Computed values

Cd₃S₂Te (No. 119) was studied in GGA-PBE, where its volume equals 29.1 Å³ per atom.